- cubic K1 La1 O6 Ti2 (Fm-3m): PET-OMAD-S+D3(BJ) (machine-learned potential) energy relative to the Amm2 ordering 10.02 meV/atom